| crystal | space group | case | method | remark | result |
|---|---|---|---|---|---|
| trigonal Pt-Cu-Ag compound PtCu3Ag2 | P-3m1, trigonal | on the lattice of NiCu3Ag2 | OFR2 | - | DOS within ~0.2 eV of E_F 0.314 states/eV per atom |
| rhombohedral Lu2AsTe | R-3m, rhombohedral | - | OFR2 | - | DOS within ~0.2 eV of E_F 0.346 states/eV per atom; average Fermi velocity 6.498 10⁵ m/s |
| Fe3PtB2 | Fmm2 | - | DFT-r2SCAN | - | DOS within ~0.2 eV of E_F 0.398 states/eV per atom; spin polarization near the Fermi level -48.73 %; largest single-site spin moment (m_max) 2.705 μ_B |
| tetragonal Co-Fe-Zn compound Co2FeZn | P4/mmm, tetragonal | - | r2SCAN+rVV10 | - | DOS within ~0.2 eV of E_F 0.498 states/eV per atom; average Fermi velocity 3.911 10⁵ m/s; spin polarization near the Fermi level -47.99 %; largest single-site spin moment (m_max) 2.989 μ_B |
| Sn5S2Se2Te | R3m | on the lattice of Ge5S2Se2Te | DFT-PBEsol | doubtful: it relaxed to a cell whose proportions differ from the given one's by over 8% | DOS within ~0.2 eV of E_F 0.121 states/eV per atom |
| rhombohedral Sr-Al compound Sr5Al | R32, rhombohedral | on the lattice of Sr5Mg | DFT (LDA) | doubtful: the average over energy may be far from the value at the Fermi level itself, and can even change the other way | DOS within ~0.2 eV of E_F 1.332 states/eV per atom |
| trigonal zirconium platinum selenide (ZrPt2Se6) | P-3m1, trigonal | at 8 GPa | WC | - | DOS within ~0.2 eV of E_F 0.178 states/eV per atom |
| CoPt2Cu | Pmmm | - | rev-vdW-DF2+SOC | - | DOS within ~0.2 eV of E_F 0.946 states/eV per atom; largest single-site spin moment (m_max) 1.872 μ_B; magnitude of the largest atomic orbital magnetic moment 0.077 μ_B |
| trigonal In2GaTe2Se | P-3m1, trigonal | +3% biaxial strain in the (11-20) plane, other dimensions held | HSEsol | doubtful | DOS within ~0.2 eV of E_F 0.418 states/eV per atom |
| ZrVW4 | F-43m | - | OFR2 | - | DOS within ~0.2 eV of E_F 0.616 states/eV per atom |
| orthorhombic Sc-Nb-Mo compound ScNb2Mo | Immm, orthorhombic | - | DFT-PBEsol | - | DOS within ~0.2 eV of E_F 1.305 states/eV per atom; average Fermi velocity 3.525 10⁵ m/s; G_VRH 52.43 GPa; Young's modulus (Voigt–Reuss–Hill average) 140.1 GPa; isotropically averaged Drude plasma energy 5.804 eV; ⟨ρλ⟩ (orientational average) 6.287 10⁻¹⁶ Ω m² |
| monoclinic Sc-La compound ScLa2 | C2/c, monoclinic | - | HISS+SOC | - | DOS within ~0.2 eV of E_F 1.340 states/eV per atom |
| trigonal zirconium vanadium nitride (ZrVN) | P3m1, trigonal | - | DFT-HSE06 | - | DOS within ~0.2 eV of E_F 0.280 states/eV per atom; average Fermi velocity 3.661 10⁵ m/s; G_VRH 86.24 GPa; Young's modulus (Voigt–Reuss–Hill average) 227.9 GPa; second-order elastic constant C11 380.3 GPa; second-order elastic constant C12 132.8 GPa |
| cubic hafnium tantalum carbide (Hf3TaC) | Pm-3m, cubic | - | DFT-r2SCAN | - | DOS within ~0.2 eV of E_F 0.921 states/eV per atom |
| TaNbWSi6 | P2 | - | rev-vdW-DF2 | - | DOS within ~0.2 eV of E_F 0.284 states/eV per atom |
| InScCu4 | F-43m | - | DFT-HSE06 | - | DOS within ~0.2 eV of E_F 0.070 states/eV per atom |